According to HSE06, Mg on the Ti site (Mg_Ti) in titanium niobium tungsten carbide (TiNb4WC4) in P-1 (1 in 4) (remark: doubtful: the cell isn't fully relaxed) has a density of states within about 0.4 eV of the Fermi level of 0.275 states/eV per atom.

At the optPBE-vdW level, Mo2AsP in Pmc21 shows a theoretical band gap of 0.00 eV.

At the MACE-MPA-0 (machine-learned potential) level, SrCo2Ga5 intermetallic in Immm shows a bulk modulus of 69 GPa.

According to OFR2, Re on the Mo site (Re_Mo) (site 2 of 3) in NbVMo6 intermetallic in P4/mmm (1 in 24) (remark: doubtful: it includes the strain energy of another functional's geometry) has a substitution energy of -0.26 eV.

At the r2SCAN level, HfPd6In in P4/mmm shows a volume of 15.9 Å³ per atom.

At the r²SCAN+rVV10 level, Sn substituting for Bi (6-fold site) in pilsenite (Bi4Te3) in R-3m (1 in 16) shows a substitution energy of -0.11 eV.

According to PBEsol, the Cs2PuO2Cl4 (0 0 1) surface in C2/m (11.8 Å film) has a mean distance to the nearest neighbour of 2.502 Å, a distance between the film's outermost nuclei of 8.942 Å and a shortest distance between two atoms of 1.754 Å.

According to HSE06, In4AlP4As in I-4m2 has a theoretical smallest direct gap of 1.574 eV and a hole mass (harmonic mean over directions) of 0.215 m_e.

According to r²SCAN+D3(BJ), a neutral missing Sb atom (V_Sb) (site 1 of 2) in Al8PAs5Sb2 in Cm (48-atom cell, from the pure elements) (remark: doubtful: it includes the strain energy of another functional's geometry) has a formation energy of 3.11 eV.

According to MACE-MPA-0 (machine-learned potential), the (1 0 0) facet of CoAg3Cu2 intermetallic in C2/m (4.1 Å film) has a surface energy of 1.03 J/m².

At the PET-OMat-S (machine-learned potential) level, Mn2Pd3AgAu5 intermetallic in Cm shows a bulk modulus of 128 GPa.

According to HSE06, a sheet of GeI2 in P63mc (2 layers) has an ionization energy of 6.24 eV.

According to HSE06, the (11-20) facet of Ni2Ga2Al intermetallic in P-3m1 (4.0 Å film) has a work function of 4.65 eV.

At the vdW-DF3-opt2 level, a neutral missing Te atom (V_Te) in a sheet of Ga2TeSe (32-atom cell) shows an electron affinity of 4.43 eV.

According to HSE06, magnesium nickel antimonide (MgNi2Sb) in Fm-3m has a density of states within about 0.2 eV of the Fermi level of 0.293 states/eV per atom and a mean Fermi velocity of 8.795 10⁵ m/s.

According to PBEsol, vanadium on the La site in rhombohedral LaAlO3 (1 in 8) has a theoretical widest gap near the Fermi level of 1.497 eV and a theoretical gap between filled and empty levels of 1.199 eV. As measured, undoped LaAlO3 (perovskite, R-3c) has a band gap of 5.6 eV.

According to HSE06, the (110) surface of Ir5CoAl4 in P4/mmm (8.4 Å film) has a theoretical band gap of 0.00 eV.

According to r2SCAN, a neutral Sc-on-Y antisite (site 1 of 2) in La12Y3Sc in P4/mmm (32-atom cell, from the pure elements) has a formation energy of 0.10 eV.

At the PBEsol level, Zn on the Si site (Zn_Si) (next to 3 Co, 5 Sc and 1 Si) in scandium cobalt silicide (Sc3Co2Si3) in Cmcm (1 in 18) shows a substitution energy of 1.66 eV.

According to HSE06+D3(BJ), Sn on the Bi site (Sn_Bi) (site 4 of 5) in Bi5SbTe9 in P3m1 (1 in 15) (remark: doubtful: it includes the strain energy of another functional's geometry) has a substitution energy of 0.28 eV.

At the r2SCAN level, Sc3Ni2Ga intermetallic in P4/mmm shows a volume of 16.6 Å³ per atom.

At the HSE06+D3(BJ) level, As on the S site (As_S) (site 2 of 8) in Hf4ZrS8Te2 in P3m1 (1 in 24) shows a substitution energy of 3.19 eV.

At the r2SCAN level, the (1 0 0) facet of ZrIr2In intermetallic in I4/mmm (8.6 Å film) shows a mean distance to the nearest neighbour of 2.731 Å, a distance between the film's outermost nuclei of 7.306 Å and a shortest distance between two atoms of 2.624 Å.

According to PBEsol, the (1 0 0) facet of uranium arsenide (UAs2) in P4/nmm (9.8 Å film) has a magnetic moment of 0.50 μB per atom.